Simulation summary

Compound; Case; Theory; Remark; Result
MoO2Cl2 on unpassivated CoSi2(111), Si-Co-Si trilayer-terminated; molecular adsorption, coverage 0.91 nm⁻²; rev-vdW-DF2; partly dissociated, with a bond stretched by over 18%; length of the shortest adsorbate-to-surface Mo-Co bond 2.56 Å
Mo(NtBu)2(NMe2)2 adsorbed on bare Co(0001); coverage 0.68 per nm², intact; r2SCAN+rVV10; partly dissociated, with a bond stretched by over 18%; "length of the shortest adsorbate-to-surface Mo-Co bond 2.32 Å; length of the shortest adsorbate-to-surface N-Co bond 1.95 Å; largest change in d(Mo–N) from the free to the adsorbed molecule 0.365 Å; largest change in d(C–N) from the free to the adsorbed molecule 0.067 Å; largest change in d(C–H) from the free to the adsorbed molecule 0.018 Å"